Computed values

(11$\bar{2}$0)-oriented hexagonal Si$_{2}$Ta surface, slab thickness = 3.2 Å | DFT-LDA (remark: doubtful: it includes the strain energy of another functional's geometry) | surface energy: 2.47 J/m2
(11$\bar{2}$0)-oriented F$_{6}$MnSr surface in R$\bar{3}$m, slab thickness = 10.7 Å | HSE06 hybrid DFT | mean distance to the nearest neighbour: 1.904 Å | distance between the film's outermost nuclei: 9.773 Å | shortest distance between two atoms: 1.775 Å
HfZr2TaSe8 in C2/m, neutral Se vacancy (site 1 of 4), 24-atom cell | r²SCAN+D3(BJ) | density of states within about 0.4 eV of the Fermi level: 0.308 states/eV per atom
(11$\bar{2}$0)-oriented O$_{3}$OsTl surface in R$\bar{3}$, slab thickness = 10.9 Å | r2SCAN meta-GGA | ionization potential: 4.31 eV
BrI$_{3}$Nb in C2/m | DFT-LDA (remark: doubtful: the gap is so narrow that the bands may be crossed or inverted) | calculated band gap: 0.12 eV
Br$_{4}$Rb$_{2}$Se in I4/mmm, Te$_{Br}$ center, 1 out of 16 | HSE06 hybrid DFT | calculated widest gap near the Fermi level: 1.473 eV | calculated gap between filled and empty levels: 1.473 eV | net spin moment of the cell: 1 μB | largest spin moment on one atom: 0.301 μB
Mg2HgZn2Te5 in Imm2, (100) surface, 8.9 Å film | DFT (PBEsol) | ionization potential: 5.38 eV
Ge$_{2}$Sn in I$\bar{4}$m2, Al$_{Ge}$ center (next to 4 Sn), 1 out of 20 | DFT (PBEsol) | substitution energy: 0.50 eV
SSeSn in P3m1, S$_{Sn}^{0}$ center (site 3 of 4), 36-atom cell, chemical potentials of the pure elements | r²SCAN+D3(BJ) | formation energy: 2.44 eV
GaKSb$_{4}$ in Pnma, V$_{K}^{0}$ center, 48-atom simulation cell | r²SCAN+D3(BJ)-ATM | calculated widest gap near the Fermi level: 0.449 eV | calculated gap between filled and empty levels: 0.000 eV
(100)-oriented Ba$_{2}$InMg$_{6}$ surface in C2/m, slab thickness = 15.9 Å | r2SCAN meta-GGA (remark: doubtful) | density of states within about 0.2 eV of the Fermi level: 0.557 states/eV per atom
B$_{5}$N$_{3}$P$_{2}$ in Imm2, V$_{B}^{0}$ center (next to 3 N), 70-atom simulation cell | r2SCAN meta-GGA | largest shift of a host atom: 0.290 Å
CCrNNb in R3m, Mo$_{Nb}$ center, 1 out of 7 | r2SCAN meta-GGA (remark: doubtful) | density of states within about 0.4 eV of the Fermi level: 0.232 states/eV per atom | spin polarisation near the Fermi level: -38.50 % | net spin moment of the cell: 13.22 μB | largest spin moment on one atom: 2.278 μB
LiNbO3-type MgTiO3 in R3c, Cr substituting for Ti, 1 in 8 | MGGAC | net spin moment of the cell: 2.003 μB
NbW3Si8 in P4/mmm, Zn substituting for Si (site 4 of 4), 1 in 32 | r2SCAN meta-GGA | substitution energy: 1.17 eV
ZnCd4S4Se in P1 | HSE06 hybrid DFT | density: 4.807 g/cm³ | mean distance to the nearest neighbour: 2.464 Å | lattice constant a: 5.851 Å | lattice constant b: 7.139 Å | lattice constant c: 7.157 Å | mean distance from Cd to its 4 nearest neighbours: 2.569 Å